DFT results

compound; case; functional; remark; trap level Et(+2/0) referenced to EV of orthorhombic HfO2 [eV]
near-interface O vacancy complexed with 2 F atoms at o-HfO2(100)/a-SiO2; located 0.3 Å inside the orthorhombic HfO2 layer from interface 1; HISS; "one site in one model; involves a charge at which the stack's own anions bond to each other; the same calculation in HSE06 missed its lab check"; 2.03